Computed values

Calculations on InTeS in Cmcm (external pressure of 3 GPa) with DFT (PBEsol) yield a density of 6.294 g cm⁻³ and a volumetric strain of -5.866 %.
Calculations on WRu5Al4 in P4/mmm with DFT (PBEsol) yield a lowest optical phonon frequency at Γ (imaginary shown as negative) of 73.62 1/cm.
With DFT (PBEsol), we obtain for Co3Ag2Ru3 in P3m1 (remark: not the ground state) a mean atomic volume of 13.1 A^3/atom.
With DFT (PBEsol), we obtain for Ti3CoIr2Al6 in Cmmm (at 15 GPa) (remark: without LO-TO splitting) a highest phonon wavenumber at q = 0 (without LO–TO splitting) of 418 1/cm.
Calculations on ZrAg5 in P-62m with SOGGA11 yield a computed electronic band gap of 0.00 eV.
With MS-PBEl, we obtain for B2 CoAl in Pm-3m a mean atomic volume of 11.4 A^3/atom.
With DFT (PBEsol), we obtain for CsBrCl2 in R-3m (remark: without LO-TO splitting) a highest phonon wavenumber at q = 0 (without LO–TO splitting) of 273 1/cm.
Calculations on KNaBa2Br6 in R3 with DFT (PBEsol) yield an electron effective mass m* of 0.37 m_0.
Calculations on InGa4AsBi4 in R3m with PET-OMat-S (machine-learned potential) yield an elastic stiffness constant C44 of 15.84 GPa, a VRH Poisson's ratio of 0.288, a longitudinal sound velocity vl (polycrystalline) of 2.982 km/s, a transverse wave speed cT in a polycrystalline solid of 1.627 km/s and a Debye temperature from elastic constants of 168.3 K.
With DFT (r2SCAN), we obtain for LiNbO2 in P63/mmc (-3% axial strain in the [11-20] direction) a static dielectric constant κ of 14.4.
Calculations on CdPb2S3 in Immm (-0.8% biaxial strain in the (001) plane) with DFT (PBEsol) (remark: doubtful) yield a mean clamped-ion dielectric constant of 14.60 and an isotropically averaged refractive index n(λ → ∞) of 3.821.
With hybrid DFT (HSE06), we obtain for ZrSnO4 in Cmmm (external pressure of 4 GPa) a lattice constant a of 6.733 Å, a b lattice parameter of 6.800 Å, a c lattice constant of 3.197 Å, a density of 6.215 g cm⁻³, an average nearest-neighbor distance ⟨dNN⟩ of 2.056 Å and a minimum distance from Zr to its nearest neighbors of 2.075 Å.